| Crystal | Symmetry | System | Functional | Remark | Result |
|---|---|---|---|---|---|
| Bi interstitial in a-Ir45Ta55 | - | optimized from starting points in the largest free-volume pockets, avg. over sites | DFT-r2SCAN | this method missed its lab check; a learned potential made the glass; single hops understate the barrier to diffusion | lowest single-hop migration barrier 1.63 eV |
| one adsorbed Mn atom on an Ru(10-10) substrate | - | - | transition-state theory on RPBE with PBEsol's prefactor | the same calculation in r2SCAN+rVV10 missed its lab check on barriers; the slab's magnetism may be an artefact | single-path hopping rate in the most favourable direction at 25 °C 4.7e+10 s⁻¹; single-path hopping rate in the most favourable direction at 100 °C 1.1e+11 s⁻¹ |
| amorphous In-Ga-Zn oxide (In:Ga:Zn = 3:2:1) | - | O atom (bonded to 1 In and 2 Ga; 3.36 Å from the defect) at an O vacancy (charge +2; the missing O was bonded to 1 In and 2 Ga; nearest metals In at 2.3 Å, Ga at 2.3 Å, Ga at 2.4 Å, In at 2.9 Å and In at 3.4 Å) | HSE06 on r2SCAN geometries | such values missed their lab check; a learned potential made the glass; includes a lasting rearrangement of the glass | C_Q (e²qQ/h) of ¹⁷O 5.76 MHz |
| ZrSiO4 | I41/amd | vacancy of O next to interstitial H, charge 0, spin 1/2, about Cs symmetry, nucleus: Zr with 7 O at 2.14 to 2.29 Å, with the most spin | r2SCAN on HSE06 geometries | this charge is never the stable one | spin density integrated over the atom's Voronoi cell 0.432 electrons |
| glassy La2Si2O7 | - | one He atom, most favorable site in one cell, center to nearest glass atom 2.96 Å before insertion, shortest contact after insertion 2.96 Å for He–La | rev-vdW-DF2 on r2SCAN+rVV10 geometries | not checked against measurements; a learned potential made the glass | gas insertion energy E_ins (w.r.t. the free gas, negative for binding) -0.04 eV |
| θ-Al2O3 | C2/m | defect pair of oxygen-site nitrogen and oxygen-site nitrogen, charge +1, spin 1/2, on the O site with 3 Al at a mean 1.79 Å and the O site with 3 Al at a mean 1.79 Å, about C2h symmetry, nucleus: Al with 5 O at 1.85 to 2.00 Å and 1 N at 2.04 Å, 2.04 Å from the atom with the most spin, mean of 2 alike | DFT-HSE06 | this charge is never the stable one | quadrupole coupling constant C_Q(²⁷Al) 2.62 MHz; η 0.13; spin density integrated over the atom's Voronoi cell -0.002 electrons; spin-up minus spin-down s occupation in the atom's PAW sphere -0.001 electrons; PAW-sphere p spin population of the atom -0.002 electrons |
| NH2 adsorbate on fluorinated anatase TiO2(001), σ(terminal F) = 4.7 nm⁻² | - | undissociated, 0.78 molecules/nm² | r2SCAN+rVV10 | the real surface's reconstruction is left out | adsorbate charge state from Bader charge analysis (net charge, electron gain negative) 0.09 e; VL shift upon adsorption -0.72 eV; adsorbate magnetic moment, Hirshfeld spin analysis, magnitude 0.89 μB |
| c-BN | - | defect pair of boron-site silicon and the hydrogen interstitial, charge +1, spin 1/2, about C3v symmetry, nucleus: N with 3 B at 1.56 to 1.59 Å and 1 Si at 1.70 Å, 1.97 Å from the atom with the most spin, mean of 3 alike | DFT-HSE06 | this charge is never the stable one | PAW-sphere p spin population of the atom 0.037 electrons |
| amorphous In-Ga-Zn oxide (In:Ga:Zn = 1:4:1) | - | Ga atom (bonded to 5 O at 1.85 to 1.97 Å), defect-free, quenched sample 4 | r2SCAN with semicore states | such values missed their lab check; a learned potential made the glass | C_Q(⁷¹Ga) 14.2 MHz |
| amorphous SiO2 surface carrying 4.1 × 10¹⁴ OH/cm² | - | band of the antisymmetric Si-Cl stretch of Cl bonded to Si (one mode per cell) at the reacting site after the step O-H* + Si(nPr)Cl3 → O-Si(nPr)Cl2* + HCl, slab model with a cell area of 1.5 nm² | r2SCAN+rVV10 | one small patch, and a learned potential made the glass; the product may have lower forms | average length of the stretching bonds 2.055 angstrom; Cartesian IFC between the bonded atoms in the bond direction 13.7 eV/Å² |
| Ge-doped BAs (F-43m, 6.25% of As sites substituted, 2.3×10²¹ cm⁻³) | - | periodic neutral impurities, r2SCAN lattice of the undoped host, spin-orbit coupling neglected | HSE06 on r2SCAN geometries | not checked against measurements | relative band velocity at E_F (doped/undoped, with the dopant-array band-folding correction) 1.01; unfolded spectral weight at the Fermi wave vector k_F 85 %; Ge-projected weight of the band at E_F 9.1 %; band weight on replaced host atom (undoped, at FS) 3.5 % |
| amorphous Ga-Zn oxide (Ga:Zn = 1:5) | - | Zn atom (bonded to 5 O; to 4 O without the defect; 2.65 Å from the defect) at interstitial H (charge -1; as a hydroxyl; nearest metals Ga at 2.3 Å, Zn at 2.6 Å, Zn at 2.7 Å, Ga at 2.7 Å and Ga at 3.4 Å) | HSE06 on r2SCAN geometries | such values missed their lab check; a learned potential made the glass; metals trap two of the electrons, and in HSE06 such forms are almost never as stable as charge +1 | ⁶⁷Zn NMR quadrupolar coupling parameter C_Q -15.6 MHz |
| Al_6 on θ-TaN(0001) terminated by 1 ML NH at the next N sites | - | - | DFT-PBEsol | an idealized termination; the same calculation in r2SCAN+rVV10 missed its lab check; reactions weren't searched for, so a lower one may exist | relative energy of the surface-bond-cleaving geometry versus the lowest-lying intact geometry -2.89 eV |
| phosphorus segregated at the Rh(111)∥TiN(001) coincidence interface | - | one impurity atom per 1.00 nm², near-coincidence match of 16:11 surface cells, in-plane rotation 4.3°, misfit accommodated by straining TiN 2.4% and -0.8% | RPBE | the same calculation in r2SCAN missed its lab check; an idealized interface, with no sites tried inside the TiN | solute-induced change in the work of separation per solute atom in the Rice-Wang model, solute on the Rh side after fracture (negative = embrittling) -0.79 eV |
| Si-I | - | titanium interstitial, charge 0, spin 1, about C3v symmetry, nucleus: Si with 4 Si at 2.35 to 2.42 Å and 1 Ti at 2.75 Å, 2.75 Å from the atom with the most spin, mean of 3 alike | r2SCAN on HSE06 geometries | the ground state is unsure | spin density integrated over the atom's Voronoi cell 0.097 electrons |
| ordered In0.75Al0.25As | P-43m | aluminum-site platinum, ordered phase of the alloy | DD-RSH-CAM | a lower state may be missing | ZPL of the conduction-band-to-defect transition (initial charge state +1) 0.78 eV; structural relaxation energy after a defect of charge +1 captures an electron 0.12 eV; ⟨ħω⟩ (e⁻ capture, initial q = +1) 22 meV; lower bound on the electron–phonon coupling strength (Huang–Rhys S) for electron capture at defect charge +1 5.4; classical electron capture barrier for charge state +1 0.96 eV; luminescence peak if a centre of charge +1 captures an electron radiatively 0.67 eV |